First-principles data

Calculations on the band of the symmetric Ru-C stretch of CH bonded to two C and Ru (mixed with the skeletal bend at Ru bonded to five C and N; one mode per cell) at the reacting site after the step N-H* + Ru(EtCp)(dmpd) → N-Ru(EtCp)* + Hdmpd (dmpd = 2,4-dimethylpentadienyl) on β-phase Si3N4 (0001) surface with areal densities of 6.0 NH2/nm² and 6.0 NH/nm² (1.5 nm² supercell) with DFT (PBEsol) (remark: not checked against measurements; the product may have lower forms; less sure, as it couples to atoms that were held; rough, from few k-points) yield an IR band intensity per simulation cell (sum over both field directions parallel to the surface) of 36 km/mol.

With rev-vdW-DF2, we obtain for the band of the bend of OH bonded to Hf and Si (one mode per cell) at the reacting site before the step O-HfBr3* + NH3 → O-HfBr2(NH2)* + HBr (earlier: HfBr4 binds at O-H and loses Br as HBr) on Q³ α-cristobalite SiO2(101) surface (4.9 SiOH nm⁻²) (1.6 nm² supercell) (remark: not checked against measurements) an IR band intensity per simulation cell (electric field along the surface normal) of 86 km/mol.

With rev-vdW-DF2, we obtain for the band of the twist of NH2 bonded to two Hf (mixed with the wag of NH2 bonded to two Hf; 3 modes per cell) at the reacting site before the step N-H* + HfCl4 → N-HfCl3* + HCl on aminated monoclinic HfO2(001), with 3.8 bridging NH2 and 3.8 bridging OH per nm² (1.1 nm² cell) (remark: not checked against measurements) an IR band intensity per simulation cell (electric field along the surface normal) of 4.2 km/mol.

Calculations on the band of the symmetric Si-C stretch of CH3 bonded to Si (one mode per cell) at the reacting site after the step O-H* + SiMe3Cl → O-SiMe3* + HCl on hydroxylated α-Al2O3(0001) (15.3 bridging OH/nm²) (1.4 nm² supercell) with HSE06-D3(BJ) (remark: not checked against measurements; the product may have lower forms; less sure, as it couples to atoms that were held) yield an IR band intensity per simulation cell (electric field along the surface normal) of 29 km/mol.

Calculations on the band of the umbrella of CH3 bonded to C (mixed with the antisymmetric deformation of CH3 bonded to C; the lower in wavenumber of 2 such; 2 modes per cell) at the reacting site after the step ZnEt2 → ZnEt* + Et* on uncovered (110) face of molybdenum (1.1 nm² supercell) with rev-vdW-DF2 (remark: not checked against measurements; the product may have lower forms) yield an IR band intensity per simulation cell (electric field along the surface normal) of 5.2 km/mol.

With DFT (PBEsol), we obtain for the band of the Ge-H stretch of GeH2 bonded to C and Si (the lower in wavenumber of 2 such; one mode per cell) at the reacting site after the step GeH3CH3(g) → GeH2CH3* + H* (at the two atoms of one dimer (bare Si and bare Si)) on clean Si(001)-2×1 (2.4 nm² cell) (remark: not checked against measurements; the product may have lower forms; rough, from few k-points) an IR band intensity per simulation cell (sum over both field directions parallel to the surface) of 220 km/mol.

Calculations on the band of the rock of CH3 bonded to C (mixed with the twist of CH2 bonded to C and two Rh; scissor of CH2 bonded to C and two Rh; the highest in wavenumber of 3 such; one mode per cell) at the reacting site before the step Et* + H* → C2H6 (earlier: C2H6 dissociates at a bond to H) on bare Rh(111) (1.0 nm² cell) with DFT (PBEsol) (remark: not checked against measurements) yield an IR band intensity per simulation cell (electric field along the surface normal) of 1.8 km/mol.

With DFT (PBEsol), we obtain for the band of the symmetric Ru-F stretch of F bonded to two Ru (one mode per cell) at the reacting site after the step WF6 → WF5* + F* on Ru(0001) + 1/4 ML O (hcp hollows, 2×2) (1.0 nm² supercell) (remark: not checked against measurements; the product may have lower forms) an IR band intensity per simulation cell (electric field along the surface normal) of 3.2 km/mol.

With r²SCAN+rVV10, we obtain for the band of the bend of OH bonded to Ga and In (the lower in wavenumber of 2 such; one mode per cell) at the reacting site after the step O-SiH2(NHtBu)* + H2O → O-SiH2(OH)* + tBuNH2 (earlier: SiH2(NHtBu)2 binds at O-H and loses NHtBu as tBuNH2) on InGaZnO4 (amorphous, surface OH: 6.9 nm⁻²) (1.2 nm² supercell) (remark: not checked against measurements; one small patch, and a learned potential made the glass; the product may have lower forms) an IR band intensity per simulation cell (electric field along the surface normal) of 3.7 km/mol.

Calculations on the band of the antisymmetric C-H stretch of CH3 bonded to Si (the higher in wavenumber of 2 such; one mode per cell) at the reacting site after the step SiMe3(NMe2) → SiMe3* + NMe2* on bare (0001) surface of hexagonal La2O3 (1.2 nm² supercell) with r²SCAN+rVV10 (remark: not checked against measurements; the product may have lower forms) yield an IR band intensity per simulation cell (electric field along the surface normal) of 0.0 km/mol.

With r²SCAN+rVV10, we obtain for the band of the bend of CH bonded to two C and Cu (mixed with the bend of CH bonded to two C; the 2nd highest in wavenumber of 8 such; one mode per cell) at the reacting site after the step RuCp2 → Ru(C5H5)* + C5H5* on uncovered (111) face of copper (0.9 nm² supercell) (remark: not checked against measurements; the product may have lower forms) an IR band intensity per simulation cell (electric field along the surface normal) of 0.0 km/mol.

Calculations on the band of the antisymmetric deformation of CH3 bonded to Si (mixed with the antisymmetric deformation of CH3 bonded to N; 7 modes per cell) at the reacting site after the step SiMe3(NMe2) → SiMe3* + NMe2* on bare InAs(110) (1.6 nm² cell) with rev-vdW-DF2 (remark: not checked against measurements; the product may have lower forms) yield an IR band intensity per simulation cell (electric field along the surface normal) of 6.0 km/mol.

Calculations on the band of the Al-N stretch of NH2 bonded to Al (one mode per cell) on saturated AlN(10-10) with one Al–NH2 bond per topmost Al and one N–H bond per topmost N (0.9 nm² supercell) with DFT (PBEsol) (remark: not checked against measurements) yield an IR band intensity per simulation cell (electric field along the surface normal) of 49 km/mol.

Calculations on the band of the umbrella of SiH3 bonded to Ge (one mode per cell) at the reacting site after the step SiH4(g) → SiH3* + H* (at the two atoms of one dimer (bare Ge and bare Ge)) on otherwise chlorine-saturated 2×1 germanium (001) surface (2.6 nm² supercell) with DFT (PBEsol) (remark: not checked against measurements; the product may have lower forms; rough, from few k-points) yield an IR band intensity per simulation cell (sum over both field directions parallel to the surface) of 160 km/mol.